{"compound": "C_Si defect near the polar-face SiO2/4H-SiC interface", "system": "at a depth of 1.4 Å in 4H-SiC, measured from interface 2 between its C face (000-1) and SiO2", "method": "r²SCAN", "remark": "one site in one model; one charge is only metastable; includes a wider rearrangement of the stack; the same calculation in HSE06 missed its lab check", "defect level (0/-2) above E_V of 4H-SiC [eV]": 2.94, "defect level (-1/-2) above E_V of 4H-SiC [eV]": 2.89}
{"compound": "2H-molybdenum(IV) sulfide", "space_group": "P6_3/mmc", "system": "Mo-site Re (Re_{Mo}), M_tot = 0 μ_B at q = +1, M_tot = 1 μ_B at q = 0", "method": "r2SCAN + one-dimensional multiphonon theory with HSE06 coupling", "remark": "from an extrapolated curve; other routes probably dominate; near or past the s-wave limit, so it only shows fast capture; such values missed their lab check badly, and real capture can be far faster", "direct nonradiative multiphonon electron capture cross section at room temperature, initial charge state +1 [cm²]": 9.1e-13}
{"compound": "a-InZnO (In:Zn = 1:2)", "system": "O atom (bonded to 2 In and 2 Zn; 3.80 Å from the defect) at interstitial H (charge +1; as a hydroxyl; nearest metals Zn at 2.5 Å, In at 2.6 Å, Zn at 2.6 Å, Zn at 2.6 Å and In at 3.0 Å)", "method": "r²SCAN", "remark": "such values missed their lab check; a learned potential made the glass; includes a lasting rearrangement of the glass", "¹⁷O quadrupolar coupling constant C_Q [MHz]": -2.18, "quadrupolar asymmetry parameter η_Q": 0.45}
{"compound": "amorphous phase of In-Ga-Zn-O with 1:3:2 cation stoichiometry", "system": "O atom (neighbours Ga at 1.86 Å (which has 4 O), Zn at 2.03 Å (4 O), Zn at 2.11 Å (4 O), In at 2.27 Å (6 O)), non-defective cell, melt-quench realization 8, spectrum broadened by 1 eV, photon energies calibrated using the experimental ZnO peak", "method": "r2SCAN with half a core hole", "remark": "not checked against measurements; a learned potential made the glass", "σ_peak of the O K-edge absorption (single peak) [Mb]": 1.48}
{"compound": "F-precovered Ir(211) (14.6 F per nm²) with adsorbed BH3", "system": "1.09 nm² surface supercell", "method": "optB88-vdW//rev-vdW-DF2", "remark": "the same calculation in rev-vdW-DF2 missed its lab check on clean surfaces; the layer rearranges into a higher form than its reference, and a lower one may exist; an adsorbed state may be short-lived; the layer has a lower arrangement that the search missed", "change in adsorption energy relative to the clean surface (positive = weaker binding) [eV]": 0.77}
{"compound": "the reaction cyclo[CH(Si)CHCHCHCH]* → (Cp)* + Si* on Si/Ti-terminated Ti5Si3(0001)", "method": "rev-vdW-DF2", "remark": "not checked against measurements; the program warned about an electronic state", "ΔE of reaction with adsorbates at infinite separation [eV]": -1.20}
{"compound": "hydroxylated wurtzite ZnO(0001), with 5.6 bridging OH per nm²", "system": "surface Zn atom (bonded to 3 O, and to Cl of the adsorbate; 1.4 Å below the adsorbate-free surface's top heavy atom; Zn-O 1.95 to 1.97 Å, Zn-adsorbate Cl 2.44 Å) beside intact adsorbed HfCl4, coverage 0.92 per nm²", "method": "HSE06 ΔSCF on r2SCAN+rVV10 geometries", "remark": "its lab check passed, but had no case like this; the slab has an unscreened polarization field; the slab's own field lowers the top's lines by roughly 0.2 eV against the substrate's; a bond of the surface opens", "ΔBE(Zn 2p3/2) vs. the substrate peak [eV]": 0.84}
{"compound": "β-Ga2O3", "space_group": "C2/m", "system": "Rh on Ga's site, octahedral Ga site, neutral, 1e20 defects/cm³", "method": "r2SCAN + T-matrix and Boltzmann transport", "remark": "this method missed its lab check", "average rate of phonon scattering by defects at 1.5 THz [ns⁻¹]": 0.46, "average rate of phonon scattering by defects at 2 THz [ns⁻¹]": 1.5, "average rate of phonon scattering by defects at 3 THz [ns⁻¹]": 5.6, "average rate of phonon scattering by defects at 4 THz [ns⁻¹]": 19, "average rate of phonon scattering by defects at 6 THz [ns⁻¹]": 28}
{"compound": "4H-silicon carbide", "system": "Si-site Mg neighboring an interstitial O atom (Mg_{Si}–O_{i}), 4H polytype, charge -1, spin 1/2, on the quasi-cubic site of Si, about Cs symmetry, nucleus: Si with 4 C at 1.81 to 1.88 Å, 1.81 Å from the atom with the most spin, mean of 2 alike", "method": "r2SCAN on HSE06 geometries", "spin density integrated over the atom's Voronoi cell [electrons]": 0.004}
{"compound": "bare Mo(110)", "system": "C atom (bonded to H and 2 C, and to Mo of the surface; one of 2 alike) of intact adsorbed CoCp2, coverage 0.89 per nm²", "method": "r2SCAN ΔSCF on r2SCAN+rVV10 geometries", "remark": "not checked against measurements; partly dissociated, with a bond stretched by over 18%", "C 1s BE shift from C with 4 bonded H neighbors in CH4 vapor (WF of the adsorbate-free surface added) [eV]": -2.56, "initial-state C 1s binding energy shift (vs. C bound to 4 H in gaseous CH4, work function of the adsorbate-free surface added) [eV]": 1.75, "final-state (FS) term of the C 1s CLS (ref. C bound to 4 H in CH4 gas, adsorbate-free surface WF added) [eV]": -4.31}
{"compound": "alpha-quartz GeO2", "space_group": "P3121", "system": "P on Ge's site next to a vacancy of O, charge -1, C1 symmetry, local vibrational mode: the 4th highest of 7, in a phonon gap", "method": "r²SCAN", "fractional contribution of a nearby germanium atom to the kinetic energy of the mode (lesser of 2 such contributions)": 0.03, "angle of the mode eigenvector to the crystallographic c axis at the defect's phosphorus atom [degrees]": 81}
{"compound": "iron (Fe)", "space_group": "Im-3m", "system": "(100) cleavage through a layer of substitutional Sn on Fe sites, 3.22 Sn atoms/nm² (1 per 4 primitive in-plane cells), charge-neutral supercell, cleavage plane between atomic layers 1.39 Å apart, Sn in the crystal prior to cleavage", "method": "GGA-PBEsol", "Sn Bader charge [e]": 0.18, "minimum Sn-Fe distance [Å]": 2.538, "μ(Sn) [μB]": 0.12, "sheet-normal dilatation [Å]": 0.21}
{"compound": "polar orthorhombic Pca21 phase of ZrO2 with sulfur on 6.25% of the anion sites", "system": "no applied stress or strain, modeled with a Zr32O60S4 cell", "method": "HSE06 on r2SCAN+rVV10 geometries", "remark": "not checked against measurements", "calculated VBM–CBM gap (counting any defect levels) [eV]": 3.5}
{"compound": "silicon (space group Fd-3m) substitutionally doped with nitrogen to 2.3×10²⁰ atoms/cm³ (0.463 atomic percent)", "system": "non-SOC calculation, ordered array of charge-neutral dopants, undoped r2SCAN cell parameters, dopant point group 3m", "method": "r²SCAN", "remark": "not checked against measurements; another form is close in energy, and other methods may prefer it", "total spin moment per impurity [μB]": 1, "N magnetic moment [μB]": 0.05, "magnetic moment on the nearest neighbors of N [μB]": 0.23}
{"compound": "dication [Mn(C2H3N3)2(H2O)4]²⁺ in water", "system": "octahedral, sextet, ligand bound by 2 ring N, protonated at ring N ×2; ligand, in any protonation state: 1,2,4-triazole", "method": "B3LYP-D4/C-PCM with no outer waters", "O-H bond distance (most positive H) [Å]": 0.971, "vibrational zero-point energy [kJ mol⁻¹]": 576.0, "coordination number of the Mn center": 6}
{"compound": "monoclinic hafnium dioxide", "space_group": "P2_1/c", "system": "O-site N neighboring Hf-site Ti (N_{O}–Ti_{Hf}), charge +2, spin 1/2, on the O site with 3 Hf at a mean 2.08 Å, about C1 symmetry, nucleus: Ti with 6 O at 1.92 to 2.26 Å and 1 N at 2.01 Å, part of the defect, 2.01 Å from the atom with the most spin", "method": "DD-PBE0 on HSE06 geometries", "remark": "not checked against measurements", "⁴⁷Ti quadrupolar coupling constant [MHz]": -39.9}